{"compound": "coincidence interface of NiAl(110) with O-terminated α-quartz SiO2(0001)", "system": "surface cell ratio 15:8, misorientation 30°, ε1 = 2.9% and ε2 = 0.8% in SiO2", "method": "PBEsol", "remark": "not checked against measurements; an idealized interface; a lower structure may exist; the partner has distorted; the bare oxygen-rich face may have a lower form; its electronic or magnetic state is unsure", "work of separation on the NiAl side of the interface, with the NiAl interfacial layer left behind [J/m^2]": 3.55}
{"compound": "V", "space_group": "Im-3m", "system": "N trapped at a vacancy, N next to 5 V", "method": "r2SCAN", "remark": "run without spin, though r2SCAN would give the crystal moments", "N Bader charge [e]": -1.59, "V_Bader(N) [Å3]": 10.4}
{"compound": "free-standing 1T-PtS2 ML with OH in place of one S atom", "method": "HSE06", "remark": "a hybrid suits the metal reservoir poorly; a lower bound, as the guest's own compounds aren't counted; not checked against measurements", "E_f(q=0) under Pt-rich conditions with O and H from O2 and H2 gas, respectively [eV]": -1.07, "E_f(q=0) under S-rich conditions with O and H from O2 and H2 gas, respectively [eV]": -0.35}
{"compound": "H-covered Si(110)", "system": "reaction AsH3(g) + H* → AsH2* + H2(g) (exchange with a surface group; the two bonds swap partners) at a surface Si atom, 1.25 nm² cell", "method": "r2SCAN+rVV10", "remark": "not checked against measurements", "adsorption energy of the reactant before it reacts (negative values mean binding) [eV]": -0.15, "overall reaction energy, from separated reactants to separated products [eV]": -0.36, "energy of the adsorbed products relative to the separated reactants, before desorption [eV]": -0.39, "E_des of the gaseous product [eV]": 0.04}